Computed values

Formula & Case & Theory & ¹⁴N HFC principal value Aii (lowest in magnitude) [MHz] & Nitrogen-14 hyperfine interaction tensor eigenvalue with the middle absolute value [MHz] & Largest-magnitude principal value of the ¹⁴N hyperfine tensor [MHz] & Core contribution to A_iso(¹⁴N) [MHz] \\
\hline
alpha-gallium mononitride & Cd dopant on a Ga site adjacent to a Sn dopant on a Ga site (Cd_Ga–Sn_Ga), charge +1, spin 1/2, about Cs symmetry, nucleus: N with 3 Ga at 1.95 Å and 1 Cd at 2.25 Å, with the most spin & HSE06 & -6.88 & -6.90 & 76.1 & -28.3 \\